Ga5PAs4 [R3m] (+1.5% biaxial strain in the (0001) plane) was studied in DFT-r2SCAN, where its me* equals 0.07 m_e.